First-principles data

Crystal  Space group  Theory  Result
Ti₃TaGe₂C₂  P3m1  r2SCAN meta-GGA  stiffness coefficient c11 294 GPa; stiffness coefficient c12 125 GPa; stiffness coefficient c13 116 GPa; stiffness coefficient c33 328 GPa; stiffness coefficient c44 138 GPa; stiffness coefficient c14 -4.0 GPa
BiRhSbO₆  P3̄1c  r2SCAN meta-GGA  Curie point T_c 85 K; T_MFA 109 K; Weiss temperature 109 K; bandwidth of spin-wave excitations 84 meV
RbSrHgCl5  C2/c  r2SCAN+rVV10  average QTAIM atomic volume of Rb 29.3 Å^3; average QTAIM atomic volume of Sr 18.9 Å^3; average QTAIM atomic volume of Hg 25.4 Å^3; average QTAIM atomic volume of Cl 36.6 Å^3
Ti₆C₂O  P4₂/mnm  r2SCAN meta-GGA  average QTAIM atomic volume of Ti 12.5 Å^3; average QTAIM atomic volume of C 14.7 Å^3; average QTAIM atomic volume of O 10.2 Å^3